Simulation summary

- Y3Fe4Ni2Ge3Si3 [Imm2]: r2SCAN density 6.35 g/cm3, cohesive energy 4.99 eV atom⁻¹, Fermi-level density of states 0.512 per eV per atom